Simulation summary

one-shot HSE06 on r²SCAN+rVV10 orbitals and geometries gives an unsupported 6-cation-layer (001) slab cleaved from ferroelectric o-Hf0.5Zr0.5O2 (Pca21) (polar axis c, Hf and Zr in alternate planes, at -3% biaxial strain, with 1 × (OH⁻ added on the positive face and H⁺ added on the negative face) per 25 Å² cell) (remark: not checked against measurements; sensitive to the arrangement of H; the k-mesh can miss a band edge) an ionisation energy (polarization's positive face) of 6.80 eV, an ionisation energy (polarization's negative face) of 7.43 eV, an electron affinity (polarization's positive face) of 2.34 eV, an electron affinity (polarization's negative face) of 2.97 eV and a calculated band gap (counting any surface states) of 4.46 eV.
r²SCAN+rVV10 gives a substrate-free HfO2 film 8 cation layers thick, cut parallel to the (100) plane of the tetragonal P42/nmc crystal (3 adsorbed HF per face per 37 Å² surface unit cell, indices based on a 3.6 × 3.6 × 5.2 Å unit cell) (remark: not checked against measurements; it may have no barrier to the lower form; sensitive to the arrangement of H; only metastable; the k-mesh can miss a band edge) an ionisation energy (mean of both faces) of 7.74 eV, an electron affinity (mean of both faces) of 2.63 eV and a calculated band gap (counting any surface states) of 5.11 eV.
r²SCAN+rVV10 predicts that an unsupported 8-cation-layer (101) slab cleaved from ferroelectric o-ZrO2 (Pca21) (P ∥ c, OH⁻(ads) on the P+ face and H⁺(ads) on the P− face, 1 of each per 37 Å² cell) (remark: the same calculation in HSE06 missed its lab check; sensitive to the arrangement of H; the k-mesh can miss a band edge) has an ionisation energy (from the bulk band edge, polarization's positive face) of 6.24 eV and an ionisation energy (from the bulk band edge, polarization's negative face) of 6.19 eV.